First-principles data

compound, space group, system, functional, remark, energy relative to the ordered Cm structure [meV/atom]
AgCd2AlSe4, P1, P1 order with 58% unlike pairs, DFT (PBEsol), -, -9.039
Cu2CdSnSe3Te, Amm2, -, BEEF-vdW, doubtful: it includes the strain energy of another functional's geometry, 5.330
Ag2HgSnS3Se, Pc, -, WC, doubtful: it includes the strain energy of another functional's geometry, 69.03
HfZrS2Se2, P1, -, HSE06 hybrid DFT, doubtful: it includes the strain energy of another functional's geometry, 0.050